silicon-I, Zn_Si–Ge_Si center, charge 0, spin 1, about Cs symmetry, nucleus: Si with 4 Si at 2.36 to 2.37 Å, 6.68 Å from the atom with the most spin, mean of 2 alike by PBEsol on HSE06 geometries (remark: the ground state is unsure) → local spin population from Voronoi analysis 0.028 electrons